Calculated properties

Within r²SCAN, the (0 1 0) surface of S5Sc5Se (C2/m, monoclinic) (S5Sc5Se-terminated, with S5Sc5Se beneath) is found to have a tensile surface stress averaged over directions of 1.4 N/m.
Within r²SCAN, the (1 0 1) surface of Cu2O (Imma, orthorhombic) (terminated by a half-occupied layer of Cu, with Cu3O2 beneath) is found to have a tensile surface stress averaged over directions of 1.1 N/m.
Within r²SCAN, the (11-20) surface of Cl3EuO12 (P6_3/m, hexagonal) (O-terminated, with 2 O, a half-occupied layer of Cl2O2, 2 O, Cl, 2 O and Cl beneath) is found to have a tensile surface stress averaged over directions of 0.4 N/m.
The (01-12) surface of BiInS2 (R-3m, rhombohedral) (S-terminated, with BiIn beneath) was studied in r2SCAN+rVV10, where its tensile surface stress averaged over directions equals -0.1 N/m.
The (10-110) surface of Se2Te (R-3m, rhombohedral) (Se-terminated, with Te beneath) was studied in r2SCAN+rVV10, where its tensile surface stress averaged over directions equals 0.2 N/m.
Within r²SCAN, the (1 0 0) surface of L12-ordered Au3Cu (terminated by a half-occupied layer of Au, with CuAu beneath) is found to have a tensile surface stress averaged over directions of 1.9 N/m.
The (10-10) surface of AuPd2Sr6 (P-31m, trigonal) (terminated by a half-occupied layer of Sr2Au, with Sr2Pd beneath) was studied in r²SCAN, where its tensile surface stress averaged over directions equals 0.1 N/m.
Within r²SCAN, the (2 0 -1) surface of Ca2N3Nb (C2/c, monoclinic) (N-terminated, with Ca2NbN beneath) is found to have a tensile surface stress averaged over directions of 1.6 N/m.
The (1 0 0) surface of Mg5RhY (Cmcm, orthorhombic) (Mg5RhY-terminated, with Mg5RhY beneath) was studied in r²SCAN, where its tensile surface stress averaged over directions equals 1.0 N/m.
The (1 0 0) surface of Heusler Co2GaTi (terminated by a half-occupied layer of Co, with TiGa beneath) was studied in r²SCAN, where its tensile surface stress averaged over directions equals 3.2 N/m.
Within r²SCAN, the (3 0 1) surface of GePd8 (I4/mmm, tetragonal) (GePd8-terminated, with GePd8 beneath) is found to have a tensile surface stress averaged over directions of 2.4 N/m.
Within r²SCAN, the (1 1 0) surface of AuCuSc (I4mm, tetragonal) (AuCuSc-terminated, with AuCuSc beneath) is found to have a tensile surface stress averaged over directions of 1.8 N/m.